Computed values

DFT-r2SCAN run on Ta2Mo (P4/mmm) finished: wavelength of the reflectance dip = 520 nm, reflectivity at the dip = 49 %
DFT-r2SCAN run on CoInNbRu (#216) finished: optical reflectivity R at 450 nm = 59 %, optical reflectivity R at 550 nm = 55 %, optical reflectivity R at 633 nm = 50 %, optical reflectivity R at 650 nm = 50 %